LAK on r²SCAN geometries run on low-density amorphous InGaZnO4 (5.24 g/cm³), O atom (bonded to 3 In and 1 Zn; 3.21 Å from the defect) at an O vacancy holding two H (charge +2; as one H on metal and a hydroxyl; the missing O was bonded to 2 In and 1 Ga; nearest metals Ga at 1.8 Å, In at 2.3 Å, In at 2.4 Å, Ga at 3.2 Å and In at 3.4 Å) (remark: such values missed their lab check; a learned potential made the glass; the sign means little, as η is near 1) finished: quadrupole coupling C_Q of ¹⁷O = -2.11 MHz